Computed values

Crystal, System, Functional, Result
monoclinic HfO2, Pd on the Hf site (PdHf), r2SCAN, "distance from the Pd atom to its nearest neighbour, O (charge -2) 1.97 Å; displacement of the Pd atom from the lattice site (charge -2) 0.79 Å; distance from the Pd atom to its nearest neighbour, O (charge -3) 2.07 Å; displacement of the Pd atom from the lattice site (charge -3) 0.80 Å; distance from the Pd atom to its nearest neighbour, O (charge -4) 1.96 Å; displacement of the Pd atom from the lattice site (charge -4) 1.26 Å"
corundum (Al2O3), Pd on the Al site (PdAl), DD-RSH-CAM, "distance from the Pd atom to its nearest neighbour, O (charge +1) 1.95 Å; displacement of the Pd atom from the lattice site (charge +1) 0.09 Å; distance from the Pd atom to its nearest neighbour, O (charge 0) 1.96 Å; displacement of the Pd atom from the lattice site (charge 0) 0.03 Å; distance from the Pd atom to its nearest neighbour, O (charge -1) 2.07 Å; displacement of the Pd atom from the lattice site (charge -1) 0.06 Å"
B1 MgO, Pd on the Mg site (PdMg), HSE06, "distance from the Pd atom to its nearest neighbour, O (charge +2) 2.01 Å; displacement of the Pd atom from the lattice site (charge +2) 0.00 Å; distance from the Pd atom to its nearest neighbour, O (charge +1) 2.05 Å; displacement of the Pd atom from the lattice site (charge +1) 0.00 Å; distance from the Pd atom to its nearest neighbour, O (charge 0) 2.19 Å; displacement of the Pd atom from the lattice site (charge 0) 0.00 Å"